hydroxylated MgO(111) surface (13.1 bridging OH per nm²) after substitution of 9.8 OH per nm² with F, reaction OH(surface) + 1/2 F2(g) → F(surface) + 1/2 O2(g) + 1/2 H2(g), surface unit cell of 0.92 nm² | RPBE//r2SCAN+rVV10 (remark: not checked against measurements) | mean reaction energy between zero coverage and this coverage -1.19 eV
one C atom interacting with a free-standing 1H-MoS₂ monolayer containing one V_S on its top face | rev-vdW-DF2 on r2SCAN+rVV10 geometries (remark: r2SCAN+rVV10 missed the one such barrier measured; bonds of the sheet break open; new bonds form within the sheet; a lower site may be missing; only between two bound sites, not for getting free; partly strain, at r2SCAN+rVV10's lattice constant) | permeation barrier from above, referenced to the landing site 4.32 eV | activation energy for crossing the sheet upward from its landing site 0.80 eV
bond-breaking step N₂O* → NO* + nitrogen adatom on rhodium (111) with a preadsorbed PF₃ density of 3.0 nm⁻², 1.01 nm² surface supercell | r2SCAN+rVV10//rev-vdW-DF2 (remark: not checked against measurements; the slab's lower magnetic state isn't used) | surface reaction energy ΔE, each adsorbate in its own cell -2.13 eV
polar o-HfO₂ with 6.25% of the cations replaced by Nd and 1.56% of the O sites left vacant as compensation, (001) film, -2% biaxial strain, Hf₃₀Nd₂O₆₃ SQS cell, homogeneous polarization switching via the tetragonal phase | HSE06 on r2SCAN+rVV10 geometries (remark: not checked against measurements; the tetragonal structure is distorted) | switching barrier E_b 65.3 meV per formula unit
anosovite-type Ta₃N₅, Ta-site vanadium, 8f Wyckoff site, 6 N neighbours, mean distance 2.09 Å | HSE (remark: a further charge may be stable; this method missed its lab check) | most positive thermodynamically stable charge state 4 e | q_min (lowest stable charge state) -2 e
diamond cubic Si, (Ga_Si + Feᵢ) complex, most stable geometry for each charge state | HSE | lowest principal value of the elastic dipole tensor for q = +1, E_F = E_VBM (positive = expansive) 5.2 eV | middle principal elastic dipole moment at charge +1, Fermi level at VBM (sign convention: positive expands the crystal) 5.9 eV | largest eigenvalue of the defect force-dipole tensor at charge +1, with the Fermi level at the valence band edge (positive when the defect expands the lattice) 7.4 eV
wurtzite AlN (P63mc), Hf on Al's site next to Y on Al's site, charge 0, spin 1/2, about C1 symmetry, nucleus: N with 2 Al at 1.82 to 1.84 Å, 1 Hf at 2.02 Å and 1 Y at 2.19 Å, 2.02 Å from the atom with the most spin | HSE | ¹⁴N isotropic hyperfine coupling constant 1.38 MHz | ¹⁴N anisotropic hyperfine constant b (A∥ = a + 2b) 1.89 MHz | ¹⁴N nuclear quadrupole coupling constant 0.98 MHz | nuclear quadrupole coupling asymmetry η 0.36 | net spin within the atom's Voronoi cell 0.055 electrons | s-projected spin magnetization within the atom's PAW sphere 0.001 electrons
α-cristobalite SiO2(101) with 4.9 single silanols per nm², band of the rock of CH3 bonded to N (mixed with the antisymmetric deformation of CH3 bonded to N; the highest in wavenumber of 3 such; 3 modes per cell) at the reacting site after the step B-O-H* + Hf(NMe2)4 → B-O-Hf(NMe2)3* + HNMe2 (earlier: BCl3 binds at O-H and loses Cl as HCl, then H2O replaces the grafted group's Cl with OH, releasing HCl (twice)), 1.6 nm² cell | r2SCAN+rVV10 (remark: the product may have lower forms) | portion of the band attributable to the stated motion 67 %
initially bare Mo(211), after adsorbing 4.1 Br per nm², reaction HBr(g) → Br(surface) + 1/2 H2(g), 0.97 nm² cell | RPBE//r2SCAN+rVV10 (remark: r2SCAN+rVV10 missed its lab check; r2SCAN+rVV10's magnetism here may be an artefact) | mean reaction energy between zero coverage and this coverage -2.22 eV
CdS (P6₃mc), B4 structure, tensile axis ∥ [10-10], uniaxial stress state | r²SCAN | small-strain Young's modulus 48 GPa
gas-phase protonolysis of CpTa(CO)4 by CH₃OH, giving Ta(CH₃O)(CO)₄ and CpH | PW6B95-D3(BJ)//ωB97X-D3(BJ) (remark: the same calculation in ωB97M-V missed its lab check on activation energies) | ΔH‡ (298 K, singlet path, vs. separated reactants) 120.8 kJ mol⁻¹
cubic Y2O3 (Ia-3), Al on Y's site next to a vacancy of O, charge -2, C1 symmetry, local vibrational mode: the highest of 2, mainly a stretch of O-Al | RPBE at r2SCAN's lattice (remark: its lab check passed, but had no case like this; may lie within the host's longitudinal optical band) | ω_harm 631 cm-1
β-Ga₂O₃ (C2/m), (S_O + V_O) complex, charge +1, spin 1/2, on the O site with 3 Ga at a mean 1.91 Å and the O site with 3 Ga at a mean 1.91 Å, about C1 symmetry, nucleus: O with 4 Ga at 1.92 to 2.08 Å, 4.23 Å from the atom with the most spin | r2SCAN on HSE06 geometries (remark: this charge is never the stable one) | quadrupolar coupling constant χ of oxygen-17 -2.65 MHz | net spin within the atom's Voronoi cell 0.025 electrons
amorphous In-Ga-Zn oxide (In:Ga:Zn = 5:1:3), O atom (bonded to 1 Ga and 3 Zn; 3.07 Å from the defect) at an O vacancy holding one H (charge -1; as H on metal; the missing O was bonded to 1 In, 1 Ga and 1 Zn; nearest metals Zn at 1.5 Å, In at 2.1 Å, Ga at 2.5 Å, Zn at 3.3 Å and Zn at 3.4 Å) | r²SCAN (remark: such values missed their lab check; a learned potential made the glass; it may ionize in a larger cell; metals trap two of the electrons, and in HSE06 such forms are almost never as stable as charge +1) | ¹⁷O QCC (C_Q) 2.80 MHz | asymmetry parameter of the nuclear quadrupole interaction 0.24
adsorbate-free Ir(111), N atom (bonded to 2 C and Zr, and to Ir of the surface; one of 2 alike) of intact adsorbed Zr(NEtMe)4, adsorption density 0.63 nm⁻² | RPBE ΔSCF on r2SCAN+rVV10 geometries (remark: its lab check passed, but had no case like this) | N 1s core-level binding energy (CLBE, Fermi-level reference, aligned to one measured peak) 397.88 eV
protolytic elimination of CH₄ from Al(CH₃)₂Cl + CH₃CH₂OH to form Al(CH₃CH₂O)(CH₃)Cl in the gas phase | transition-state theory with Eckart tunneling on CCSD(T)//ωB97X-D3(BJ) (remark: the same calculation in ωB97M-V missed its lab check on rates; overstated, as the saddle lies below the reactants) | log10(k_∞/cm³ molecule⁻¹ s⁻¹) at 100 °C -12.5 | log10(k_∞/cm³ molecule⁻¹ s⁻¹) at 200 °C -13.0 | log10(k_∞/cm³ molecule⁻¹ s⁻¹) at 300 °C -13.3 | log10(k_∞/cm³ molecule⁻¹ s⁻¹) at 400 °C -13.5